First-principles data

formula & symmetry & functional & mixing enthalpy with respect to P63/mmc CsBrF2 and P63/mmc CsBrCl2 [meV per atom] \\
\hline
trigonal Cs2Br2Cl3F & P3m1, No. 156 & HSE06 & 13.18 \\